Sb4Te2Se (space group C2/m)
functional: r²SCAN+D3(BJ)-ATM
computed gap between filled and empty levels: 0.000 eV